DFT results

Task: estimate the PET-OMat-S (machine-learned potential) result for stannite Cu2ZnSiTe4 ((110)-plane biaxial strain: -3%).
Answer: energy relative to the unstrained structure 14.58 meV/atom and average in-plane stress (tensile positive) -2.862 GPa

Task: estimate the MACE-MPA-0 (machine-learned potential) result for SrHOCl (P63mc) ((11-20)-plane biaxial strain: +0.75%).
Answer: energy relative to the unstrained structure 0.403 meV/atom and average in-plane stress (tensile positive) 0.440 GPa

Q: What does MACE-MPA-0 (machine-learned potential) give for Cr2Rh3 (I4/mmm) ([110]–[001] shear strain: +6.75%)?
A: The energy relative to the unstrained structure is 25.06 meV/atom and the shearing stress is 8.487 GPa.

Q: What does PET-OMAD-S (machine-learned potential) give for Pb6CdS7 (I4/mmm) ((001)-plane biaxial strain: -1%)?
A: The energy relative to the unstrained structure is 2.212 meV/atom and the average in-plane stress (tensile positive) is -1.454 GPa.

Q: What does PET-MAD-S 1.6 (machine-learned potential) give for diyttrium carbide electride (R-3m) ([11-20]–[0001] shear strain: +2.25%)?
A: The energy relative to the unstrained structure is 0.287 meV/atom and the shearing stress is 0.205 GPa.

Q: What does GGA-PBEsol give for TaNb9 (P4/mmm) (+2% biaxial strain in the (001) plane, other dimensions held) (remark: doubtful)?
A: The energy relative to the unstrained structure is 15.73 meV/atom.

Q: What does GGA-PBEsol give for hexagonal WO3 (P6/mmm) (+2% biaxial strain in the (11-20) plane, other dimensions held)?
A: The energy relative to the unstrained structure is 17.95 meV/atom and the average in-plane stress (tensile positive) is 9.517 GPa.

Q: What does MACE-MPA-0 (machine-learned potential) give for Zr3AlN (Cmcm) (-1.5% strain applied along the [001] axis)?
A: The energy relative to the unstrained structure is 2.319 meV/atom and the σ (uniaxial, tension positive) is -2.868 GPa.

Q: What does TPSS give for CdHgSSe (P3m1) ((0001)-plane biaxial strain: -2.4%)?
A: The energy relative to the unstrained structure is 8.072 meV/atom and the average in-plane stress (tensile positive) is -1.886 GPa.

Q: What does GGA-PBEsol give for Hg3SSe2 (P3m1) (+2% uniaxial strain along [0001], other dimensions held)?
A: The energy relative to the unstrained structure is 2.864 meV/atom and the σ (uniaxial, tension positive) is 1.679 GPa.

Q: What does r²SCAN give for Sc2Ga4AlInO12 (C2) (+2% strain applied along the [100] axis)?
A: The energy relative to the unstrained structure is 2.329 meV/atom and the σ (uniaxial, tension positive) is 3.434 GPa.

Task: estimate the r²SCAN result for PbGe4O9 (C2) (+3.6% uniaxial strain along [100]).
Answer: energy relative to the unstrained structure 6.174 meV/atom and σ (uniaxial, tension positive) 4.453 GPa